- diamond cubic silicon, substitutional Ni, charge +1, spin 1/2, about C3v symmetry, nucleus: Si with 4 Si at 2.36 Å, 7.64 Å from the atom with the most spin, mean of 3 alike: DD-PBE0 on HSE06 geometries (remark: sensitive to the k-mesh; the isotropic part lacks core polarization) isotropic hyperfine constant a(²⁹Si) -3.63 MHz, axial component b of the ²⁹Si hyperfine tensor (A∥ = a + 2b) -1.33 MHz